IrTa8 (I4/mmm); PBEsol; volume 17.1 Å³/atom
Sn3K2Te5 (C2/m); SevenNet-l3i5+D3(BJ) (machine-learned potential); volume 35.0 Å³/atom
Cu2Ag2Pt3 (P-1); SevenNet-l3i5 (machine-learned potential); volume 15.2 Å³/atom
In3RhIr2Mg3 (P-62m); SevenNet-0 (machine-learned potential); volume 18.2 Å³/atom
PdPt6Mo (P4/mmm); HSE06; volume 15.0 Å³/atom
CuK2O2 (I4/mmm); r²SCAN; volume 19.5 Å³/atom
NbTiSi4 (C2/m); r²SCAN; volume 14.6 Å³/atom
FeSc2MnO6 (R-3); PBEsol (remark: not the ground state); volume 10.5 Å³/atom